Calculated properties

Formula & System & Theory & Result \\
\hline
the transition state of the gas-phase silylation MoHCp(CO)3 + SiH4 → MoH(SiH3)(CO)3 + CpH & singlet path & ωB97X-D3(BJ) & interatomic distance R(Mo-C) of the cleaving bond 2.24 Å; Mayer bond order of the breaking Mo–C bond 1.62; interatomic distance R(H-Si) of the cleaving bond 2.01 Å; Mayer bond order of the breaking H–Si bond 0.21; interatomic distance R(Mo-Si) of the incipient bond 2.53 Å; forming-bond Mo-Si Mayer BO 0.72 \\
gas-phase reaction MoH2Cp2 + SiF(OSiH3)3 → MoH2CpF + Si(OSiH3)3(cyclo[CHCHCHCHCH]) & second reactant: a molecular model of a fluoride; surface modeled: silica & ωB97X-D3(BJ) & d(Mo-C) for the reacting bond of reactant 1 2.22 Å; Mayer bond order of the reacting Mo-C bond in the first reactant 2.41; atomic charge of Mo in the first reactant from Hirshfeld population analysis 0.35 e; second reactant's reacting Si–F bond length 1.58 Å; MBO of the reacting Si–F bond in reactant 2 1.22; q(Si) (Hirshfeld, reacting atom of reactant 2) 0.63 e \\